First-principles data

At the PBE+D3(BJ) level, the neutral point defect S_Mo (site 1 of 2) in NbMo2S3Se3 in P3m1, trigonal (simulation box of 36 atoms) shows a mean outward shift of the defect site's first shell of neighbours of 0.078 Å and a largest shift of a host atom of 0.125 Å.